Crystal	Space group	Functional	Remark	ω_max(Γ) [cm-1]
zinc hafnium nitride ZnHfN2	I-42d, No. 122	PBEsol	without LO-TO splitting	739
MgCu2SiSSe3	Cm, No. 8	PET-OMat-S+D3(BJ) (machine-learned potential)	without LO-TO splitting	466
LuTlPo2	R-3m, No. 166	PET-MAD-S 1.6 (machine-learned potential)	without LO-TO splitting	118
BaLa3 intermetallic	R-3m, No. 166	PBEsol	without LO-TO splitting	91
calcium bismuth fluoride Ca2BiF	P4/nmm, No. 129	PBEsol	without LO-TO splitting	288
Hf4TiC2N3	Immm, No. 71	PBEsol	without LO-TO splitting	623
FeNiZn2 intermetallic	P4/mmm, No. 123	PBEsol	without LO-TO splitting	272
BaMgCu intermetallic	P4/nmm, No. 129	PBEsol	without LO-TO splitting	261
YAgAl	P-6m2	PBEsol	without LO-TO splitting	282
iron rhodium boride Fe2Rh6B	Fm-3m, No. 225	PET-OMat-S (machine-learned potential)	without LO-TO splitting	636
ZrVAg intermetallic	P4/nmm, No. 129	PBEsol	without LO-TO splitting	273
potassium gold bromide KAuBr3	C2/m, No. 12	PET-OMat-S+D3(BJ) (machine-learned potential)	without LO-TO splitting	235
Sc5Ni4Zn intermetallic	P4/mmm, No. 123	SevenNet-0 (machine-learned potential)	without LO-TO splitting	212
Mn2CrGeN	I4/mcm	PBEsol	doubtful; without LO-TO splitting	678
Ta2WMoP4	P-6m2	PBEsol	without LO-TO splitting	440
Sr2Au3Ga6 intermetallic	P-62m, No. 189	PBEsol	without LO-TO splitting	227
RhCu3Ga3 intermetallic	P63/m, No. 176	PET-MAD-S 1.6 (machine-learned potential)	without LO-TO splitting	247
yttrium bismuth oxide YBiO4	P2/c, No. 13	PBEsol	without LO-TO splitting	614
magnesium cadmium zinc selenide MgCdZnSe3	P63mc, No. 186	PBEsol	without LO-TO splitting	317
Rb2ReI6	Fm-3m	SevenNet-l3i5+D3(BJ) (machine-learned potential)	not the ground state; without LO-TO splitting	156
zirconium titanium tin sulfide ZrTiSnS6	R3, No. 146	rVV10	without LO-TO splitting	326
gallium titanium oxide Ga2Ti2O7	P21/c, No. 14	MACE-MPA-0 (machine-learned potential)	without LO-TO splitting	955
strontium nickel phosphide SrNi5P2	Immm, No. 71	PET-OMat-S (machine-learned potential)	without LO-TO splitting	394
BaIn3Bi intermetallic	I4mm, No. 107	PBEsol	without LO-TO splitting	135
lanthanum nickel germanide La3Ni2Ge2	Immm, No. 71	SevenNet-l3i5 (machine-learned potential)	without LO-TO splitting	213
cadmium gallium hafnium oxide CdGa2HfO6	P-3m1, No. 164	PBEsol	without LO-TO splitting	768
PtPd8 intermetallic	I4/mmm, No. 139	EAM (force field)	without LO-TO splitting	190
TiRhCu intermetallic	I4mm, No. 107	PET-OMat-S (machine-learned potential)	without LO-TO splitting	237
Co5Pd3 intermetallic	R3m, No. 160	MEAM (force field)	without LO-TO splitting	316
Fe8Pt intermetallic	I4/mmm, No. 139	PBEsol	without LO-TO splitting	316
RaBiO2I	Cmcm	r2SCAN	without LO-TO splitting	528
strontium magnesium gallium germanide SrMgGaGe2	I-4m2, No. 119	PET-MAD-S 1.6 (machine-learned potential)	without LO-TO splitting	264